Calculated properties

CaGeSiO₅ [C2/c, no. 15] (at 600 K) was studied in r²SCAN, where its lattice thermal conductivity along the a axis within a single 100 nm grain equals 3.0 W/mK, its b-axis lattice thermal conductivity of a single 100 nm grain equals 3.5 W/mK and its c-axis lattice thermal conductivity of a single 100 nm grain equals 3.0 W/mK.
SrLaAlO4 [I4mm] was studied in r²SCAN, where its vibrational free energy at 50 K equals 62 meV atom⁻¹, its vibrational free energy at 100 K equals 60 meV atom⁻¹, its vibrational free energy at 200 K equals 51 meV atom⁻¹, its vibrational free energy at 298 K equals 34 meV atom⁻¹, its vibrational free energy at 600 K equals -55 meV atom⁻¹ and its vibrational free energy at 1000 K equals -228 meV atom⁻¹.
Within r2SCAN+U, Cr₂MnF₈ [I-42m, no. 121] (at 300 K) is found to have a frequency at 50% cumulative lattice thermal conductivity of 80 cm⁻¹ and a frequency at 90% cumulative lattice thermal conductivity of 236 cm⁻¹.
AlBa₃HO₄ [Pnma, no. 62] was studied in r²SCAN, where its rms displacement u_rms of Ba along [100] at T = 298 K equals 0.089 Å, its b-axis RMS displacement of Ba at 298 K equals 0.085 Å, its rms displacement of Ba along c at 298 K equals 0.095 Å, its rms displacement u_rms of Al along [100] at T = 298 K equals 0.076 Å, its b-axis RMS displacement of Al at 298 K equals 0.072 Å and its rms displacement of Al along c at 298 K equals 0.077 Å.
Within HSE06 + spin-orbit coupling, electrons as charge carriers in titanium(IV) oxide-II [Pbcn, no. 60] is found to have a Seebeck coefficient (1e+18 cm⁻³ doping, 300 K) of -757 μV/K, a Seebeck coefficient (1e+19 cm⁻³ doping, 300 K) of -559 μV/K, a Seebeck coefficient (1e+20 cm⁻³ doping, 300 K) of -364 μV/K and a Seebeck coefficient (1e+21 cm⁻³ doping, 300 K) of -186 μV/K.
MoSiP₃O₁₁ [R-3c, no. 167] was studied in r2SCAN+U, where its magnetization M equals 0.00 μB/atom.
Within r²SCAN, the O 1s level in tungstia [P-42₁m, no. 113] (reference: IrO2, in space group 136) is found to have a binding energy with respect to the top of the valence band of 528.43 eV, a core-level shift of -1.57 eV, a core-level shift excluding final-state screening of -2.74 eV and a screening contribution to the core-level shift of 1.17 eV.
Within HSE06 + spin-orbit coupling, electrons as charge carriers in TiSc₂O₅ [Cmc2₁, no. 36] is found to have a Seebeck coefficient (1e+18 cm⁻³ doping, 600 K) of -780 μV/K, a Seebeck coefficient (1e+19 cm⁻³ doping, 600 K) of -582 μV/K, a Seebeck coefficient (1e+20 cm⁻³ doping, 600 K) of -384 μV/K and a Seebeck coefficient (1e+21 cm⁻³ doping, 600 K) of -188 μV/K.
Within r2SCAN + spin-orbit coupling, ScInS2 [R3m] (remark: The undoped crystal's own electrons and holes change the coefficient by 10 μV/K or more up to 10¹⁸ per cm³ at 600 K and up to 10¹⁹ at 900 K, and the second set's often at heavier doping and lower temperature too. Those values hang on the gap, and on giving electrons and holes the same relaxation time. r2SCAN usually makes a gap too narrow. HSE06 gives these bands a gap of 0.88 eV) is found to have an a-axis electrical conductivity per relaxation time σ/τ of the undoped material at 300 K of 9.1e-05 ×10¹⁸ per Ω m s, an a-axis electrical conductivity per relaxation time σ/τ of the undoped material at 600 K of 0.035 ×10¹⁸ per Ω m s, an a-axis electrical conductivity per relaxation time σ/τ of the undoped material at 900 K of 0.34 ×10¹⁸ per Ω m s, a relaxation-time-normalized electrical conductivity of the undoped crystal parallel to the c axis at 300 K of 0.00022 ×10¹⁸ per Ω m s, a relaxation-time-normalized electrical conductivity of the undoped crystal parallel to the c axis at 600 K of 0.082 ×10¹⁸ per Ω m s and a relaxation-time-normalized electrical conductivity of the undoped crystal parallel to the c axis at 900 K of 0.74 ×10¹⁸ per Ω m s.
2H-molybdenum(IV) selenide was studied in r²SCAN, where its single-axis r.m.s. amplitude of vibration of Se at 0 K equals 3.7 pm, its single-axis r.m.s. amplitude of vibration of Se at 300 K equals 7.5 pm, its single-axis r.m.s. amplitude of vibration of Mo at 0 K equals 3.2 pm and its single-axis r.m.s. amplitude of vibration of Mo at 300 K equals 6.7 pm.
RbVO₆S [P2₁2₁2₁, no. 19] was studied in r²SCAN, where its square of the largest thickness-shear coupling factor k equals 0.1 %, its largest effective transverse piezoelectric coefficient of a clamped film equals 0.07 C/m2 and its maximum thin-film energy harvesting figure of merit equals 0.04 GPa.
Within r²SCAN, antifluorite K2O [Fm-3m] is found to have an rms atomic displacement of potassium per Cartesian direction at 298 K of 0.137 Å and an rms atomic displacement of oxygen per Cartesian direction at 298 K of 0.128 Å.
YRhGe2 [Immm] was studied in r²SCAN, where its resistivity ρ at 300 K equals 36.0 μΩ-cm.
Within r²SCAN, AlAgSiO₄ [I-4, no. 82] (remark: signs depend on the cell's orientation) is found to have an electro-optic coefficient r13 of 2.03 pm/V, an electro-optic coefficient r51 of 1.30 pm/V, an electro-optic coefficient r63 of -0.56 pm/V and an electro-optic coefficient r41 of -0.50 pm/V.
Electrons as charge carriers in SrBi₆O₂₀P₄ [P-1, no. 2] was studied in HSE06 + spin-orbit coupling, where its highest power factor normalised by the relaxation time at 300 K equals 10 ×10¹⁰ W/(m K² s), its highest power factor normalised by the relaxation time at 600 K equals 12 ×10¹⁰ W/(m K² s) and its highest power factor normalised by the relaxation time at 900 K equals 12 ×10¹⁰ W/(m K² s).
ScGeNbO₆ [P4₂nm, no. 102] was studied in r²SCAN, where its band center of the strongest IR absorption equals 230 cm⁻¹, its integrated molar absorption coefficient of the strongest IR band equals 2580 km/mol, its sum of IR intensities equals 12864 km/mol and its wavenumber of the highest-lying longitudinal polar phonon equals 804 cm⁻¹.
BiAgK₂ [Cmcm, no. 63] was studied in HSE06 + spin-orbit coupling, where its electrical conductivity per relaxation time σ/τ of the undoped material at 600 K equals 0.00017 ×10¹⁸ per Ω m s and its electrical conductivity per relaxation time σ/τ of the undoped material at 900 K equals 0.011 ×10¹⁸ per Ω m s.
Na2S2O7 [P-1] was studied in r²SCAN, where its maximum phonon frequency equals 1347 cm⁻¹, its highest LO phonon frequency at Γ equals 1347 cm⁻¹, its mean phonon frequency equals 478 cm⁻¹, its first-moment Debye temperature equals 918 K, its maximum phonon gap equals 207 cm⁻¹ and its E_ZPE equals 89.0 meV atom⁻¹.
RuPtBaO₆ [P312, no. 149] (at 300 K) was studied in r²SCAN (remark: metallic, and in good metals electrons carry most of the heat; the lattice part leaves out scattering by electrons, so may be too high), where its κ_lat (a axis) equals 6.1 W/mK, its phonon thermal conductivity along b equals 6.1 W/mK and its lattice thermal conductivity along the c axis equals 2.6 W/mK.
Within r²SCAN, Nb₃MnS₆ [P6₃22, no. 182] is found to have a maximum phonon frequency of 409 cm⁻¹, a mean phonon frequency of 253 cm⁻¹, a first-moment Debye temperature of 485 K, a maximum phonon gap of 67 cm⁻¹, an E_ZPE of 47.0 meV atom⁻¹ and a constant-volume specific heat capacity at 298 K of 0.414 kJ/(kg K).
Within r²SCAN, Ga₄MnZnS₈ [P-4, no. 81] (at 300 K) is found to have a 50% quantile of the κL-weighted phonon frequency distribution for a 100 nm grain size of 60 cm⁻¹ and a 90% quantile of the κL-weighted phonon frequency distribution for a 100 nm grain size of 98 cm⁻¹.
Within r2SCAN + spin-orbit coupling, positive charge carriers (holes) in ordered WSe₀.₅S₁.₅ [Pm, no. 6] (remark: The undoped crystal's own electrons and holes change the coefficient by 10 μV/K or more up to 10¹⁸ per cm³ at 900 K, and the second set's often at heavier doping and lower temperature too. Those values hang on the gap, and on giving electrons and holes the same relaxation time. r2SCAN usually makes a gap too narrow. HSE06 gives these bands a gap of 1.39 eV) is found to have a highest power factor normalised by the relaxation time at 300 K of 5.2 ×10¹⁰ W/(m K² s), a highest power factor normalised by the relaxation time at 600 K of 16 ×10¹⁰ W/(m K² s) and a highest power factor normalised by the relaxation time at 900 K of 28 ×10¹⁰ W/(m K² s).
Within r²SCAN, Sr₄NaB₃N₆ [Im-3m, no. 229] is found to have an ε(0) of 12.1.
Pd₅TiGe [P4/mmm, no. 123] was studied in r²SCAN, where its phonon energy at 50% accumulation of the 77 K electrical resistivity equals 15 meV.